| compound | space group | method | mean lattice thermal conductivity at 300 K [W/(m K)] | lattice thermal conductivity across the c axis at 300 K [W/(m K)] | lattice thermal conductivity along the c axis at 300 K [W/(m K)] | mean lattice thermal conductivity at 300 K with a single isotope of each element [W/(m K)] |
|---|---|---|---|---|---|---|
| trigonal ordered Mg0.75Zn0.25O | P3m1, trigonal | r2SCAN | 41.44 | 51.85 | 20.63 | 45.17 |